Computed values

In2Ga3BN6 (space group P-6) by r²SCAN+rVV10 (remark: doubtful: it includes the strain energy of another functional's geometry) → mixing enthalpy with respect to P63/mcm InB2N3 and P63/mcm InGa2N3 85.39 meV atom⁻¹